{"compound": "substitutional Ag at the Σ5(310)[001] symmetric tilt grain boundary in fcc Cu", "system": "areal density of 1 Ag per 0.20 nm² of interface, extension normal to the interface at 0 K, in-plane cell vectors frozen, 40-site bicrystal, minimum width 3.6 Å, interfaces 12 Å apart, strain relative to the Ag-free bicrystal length, tensile stress positive", "method": "DFT (r2SCAN)", "normal component of stress at 0% extension [GPa]": -1.5, "normal component of stress at 3% extension [GPa]": 3.8, "normal component of stress at 6% extension [GPa]": 8.1, "normal component of stress at 9% extension [GPa]": 11.4, "normal component of stress at 12% extension [GPa]": 14.2, "normal component of stress at 15% extension [GPa]": 16.4}
{"compound": "bare, unpassivated (-111) surface of the monoclinic polymorph of ZrO₂", "system": "C atom (bonded to 3 H and C; one of 6 alike) of intact adsorbed SiH2(NHtBu)2, adsorbate coverage of 0.75 per nm²", "method": "PBEsol ΔSCF on r2SCAN+rVV10 geometries", "remark": "not checked against measurements", "core-level C 1s binding-energy shift (relative to C bonded to 3 H and C in gaseous SiH2(NHtBu)2) [eV]": -0.36}
{"compound": "CH₃CH₂O adsorbed on the Ir(111) surface precovered with 2.9 × 10^14 PF₃/cm²", "system": "in-plane cell area 1.03 nm²", "method": "RPBE//rev-vdW-DF2", "remark": "the same calculation in rev-vdW-DF2 missed its lab check on clean surfaces", "formation energy taking CH₄(g), H₂O(g) and H₂(g) as reference states [eV]": 2.72, "weakening of adsorption relative to the clean surface (positive if weaker) [eV]": 0.09}
{"compound": "the reaction MoOF4(g) + 3/16 chd(g) → Mo(s) + 1/8 CF4(g) + CF2O(g) + 3/2 HF(g)", "system": "chd: 1,3-cyclohexadiene", "method": "RPBE//rev-vdW-DF2", "remark": "this method missed its lab check, putting depositions too far uphill", "electronic energy of reaction [eV]": 3.27, "thermodynamic driving force as ΔG of reaction at 200 °C, each gas at 1 bar [eV]": 2.30, "thermodynamic driving force as ΔG of reaction at 300 °C, each gas at 1 bar [eV]": 2.11, "thermodynamic driving force as ΔG of reaction at 400 °C, each gas at 1 bar [eV]": 1.92}
{"compound": "indium zinc oxide (amorphous, 5 In per 1 Zn)", "system": "O atom (bonded to 4 In at 2.13 to 2.41 Å), sample 4, generated by quenching, no defect introduced", "method": "LAK on r2SCAN geometries", "remark": "such values missed their lab check; a learned potential made the glass", "¹⁷O C_Q [MHz]": -3.16}
{"compound": "ZnO", "space_group": "#186", "system": "(0001) cleavage, w-structure, fracture between planes separated by 1.98 Å, exposing Zn on one side and O on the opposite side", "method": "DFT (r2SCAN)", "remark": "not checked against measurements; may depend on the slab's thickness", "relaxed W_sep (1×1 cell, total for the two surfaces) [J/m2]": 3.96, "unrelaxed cleavage energy (total for both faces) [J/m2]": 4.47, "unrelaxed work of separation per bond broken [eV]": 2.54}
{"compound": "O vacancy with extra NH, near the a-SiO₂/a-InGaZnO₄ interface", "system": "distance from interface 1 into the amorphous SiO₂: 0.3 Å", "method": "TASK", "remark": "one site in one model; the passivant doesn't stay bonded at the defect; includes a wider rearrangement of the stack; the same calculation in HSE06 missed its lab check", "(+3/+2) charge transition level above the a-InGaZnO₄ VBM [eV]": 0.69, "(+2/0) charge transition level above the a-InGaZnO₄ VBM [eV]": 0.50}
{"compound": "ordered Hf₀.₅Zr₀.₅O₂", "space_group": "#7", "system": "Y on the Zr site complexed with an O monovacancy, polar orthorhombic phase, Hf and Zr in alternate (001) planes, charge +2, spin 1/2, on the O site with 1 Hf and 2 Zr at a mean 2.11 Å, about C1 symmetry, nucleus: O with 2 Hf at 2.03 to 2.19 Å and 1 Zr at 2.15 Å, 4.97 Å from the atom with the most spin", "method": "r2SCAN on HSE06 geometries", "remark": "in a test radical the isotropic part was over 25% off the all-electron value", "isotropic ¹⁷O hyperfine constant A_iso [MHz]": -5.82, "anisotropic ¹⁷O hyperfine coupling constant b (A∥ = a + 2b) [MHz]": -5.59}
{"compound": "NH3 adsorbed on Ru(10-15) precovered with 1.8 PhEt per nm²", "system": "1.69 nm² cell, PhEt: ethylbenzene", "method": "r2SCAN+rVV10//rev-vdW-DF2", "remark": "the same calculation in rev-vdW-DF2 missed its lab check on clean surfaces; the clean surface's cell may differ in width", "weakening of adsorption relative to the clean surface (positive if weaker) [eV]": 0.45}
{"compound": "indium gallium oxide (amorphous, 3 In per 1 Ga)", "system": "O atom (bonded to 3 In; 2.75 Å from the defect) at an O vacancy (charge 0; the missing O was bonded to 3 In; nearest metals In at 1.6 Å, In at 2.2 Å, In at 2.6 Å, In at 2.8 Å and Ga at 3.0 Å)", "method": "HSE06 on r2SCAN geometries", "remark": "such values missed their lab check; a learned potential made the glass", "¹⁷O C_Q [MHz]": 5.61}
{"compound": "bare (001) surface of C54-TiSi₂", "system": "C atom (in C9H24N3Ti; bonded to 3 H and N; C-N 1.47 Å; one of 2 alike) of reacted Ti(NEtMe)4 (split into C9H24N3Ti (on Si and Ti) and C3H8N (on Ti)), adsorbate coverage of 0.64 per nm²", "method": "PBEsol ΔSCF on r2SCAN+rVV10 geometries", "remark": "its lab check passed, but had no case like this; the thin slab distorts; the surface is metastable, as it has a lower form; other products may be lower", "binding energy of the C 1s photoemission line (zero at the Fermi level, calibrated using one measured line) [eV]": 285.38}
{"compound": "MoCl₅ → SiHCl₃ → H₂ thermal ALD cycle for MoSi₂ on Si-terminated hex-MoSi₂(10-11)", "system": "doses: 10 Pa for 2 s then 100 Pa for 10 s then 100 Pa for 10 s, with 5 s purges", "method": "a mean-field microkinetic model on r2SCAN+rVV10//rev-vdW-DF2 (worse than guessing on published processes)", "remark": "this model missed its lab check; some by-products' volatility is assumed; saturation is unsure, as dense layers rebuild the surface; no growth of MoSi2, with solid MoCl2 favoured; that may be false, as this functional puts deposition too far uphill", "net GPC (Mo, 100 °C) [atoms/nm²]": 0.00, "net GPC (Si, 100 °C) [atoms/nm²]": 0.00}
{"compound": "diamond cubic Si", "system": "substitutional Se atom complexed with a substitutional Se atom, minimum-energy configuration at every charge state", "method": "DD-r2SCAN", "lowest of the three principal elastic dipole components, charge +2, Fermi level pinned to the VBM (positive = lattice dilation) [eV]": 1.7, "median eigenvalue of Pij for q = +2 and EF = Ev (positive = lattice expansion) [eV]": 1.7, "maximum eigenvalue of the elastic dipole tensor Pij for q = +2 and EF = E_VBM (positive = expansive) [eV]": 18.5}
{"compound": "O_i point defect near the interface of a-HfO₂ on a-In₂O₃", "system": "0.0 Å deep in amorphous HfO₂ measured from interface 1, +2 state with 1 Hf and 2 O neighbours, -2 state with 2 Hf and 1 In neighbours", "method": "hybrid DFT (HSE06)", "remark": "one site in one model; not converged with the cell's size; this method missed its lab check; includes rebonding", "mass-weighted displacement ΔQ between charge states +2 and +1 [amu^½ Å]": 21.6}
{"compound": "H-saturated diamond(111) with a single H bonded to each surface C atom", "system": "ordered monolayer of the alkyne C6H10 (C-H* + R-C≡CH → C-CH=CHR*, R = butyl)", "method": "BEEF-vdW on rev-vdW-DF2 geometries", "remark": "not checked against measurements; a small difference, which magnifies errors", "energy change per molecule added on taking the packing density from 3.65 to 4.56 per nm² (negative if energy is released) [eV]": -1.3, "energy change per molecule added on taking the packing density from 4.56 to 5.21 per nm² (negative if energy is released) [eV]": -0.7}
{"compound": "amorphous mixed oxide of indium, gallium and zinc in the atomic proportions 2:1:1", "system": "H atom (neighbours In at 1.74 Å (which has 4 O); nearest O at 2.55 and 2.84 Å) at an O vacancy with one H 2.1 Å away (charge -1; as H on metal; the missing O was bonded to 2 In and 1 Ga; the metals nearest to the vacant site are Ga at 1.5 Å, In at 1.7 Å, In at 2.3 Å, Ga at 3.8 Å and In at 3.9 Å)", "method": "DFT (r2SCAN)", "remark": "such values missed their lab check, which had only other elements; a learned potential made the glass; metals trap two of the electrons, and in HSE06 such forms are almost never as stable as charge +1", "²H C_Q [MHz]": 0.057, "EFG asymmetry parameter η": 0.10}